Computed values

According to DFT (PBEsol), potassium metagallate (No. 164) has a static dielectric constant of 12.5.